Computed values

DFT-HSE06 run on ordered In₀.₅Ga₀.₃₇₅Al₀.₁₂₅As (Pm), neutral Ga-on-As antisite (GaAs) (site 2 of 8), supercell size: 32 atoms, reference: pure elements (remark: doubtful: it includes the strain energy of another functional's geometry) finished: defect formation enthalpy ΔHf = 2.45 eV
DFT-r2SCAN run on lead tin selenide (PbSn₅Se₆) (C2/m) finished: shortest interatomic distance = 2.978 Å
HISS run on yttrium iridium gold carbide (Y₂IrAuC) (P4/mmm), Ni dopant on an Au site (NiAu), 25% Ni-doped finished: electronic density of states near the Fermi level (within about 0.4 eV) = 0.280 states/eV per atom
HSE12 run on MoMnGaC (P-3m1), (11-20) surface, 4.4 Å film finished: computed VBM–CBM gap = 0.00 eV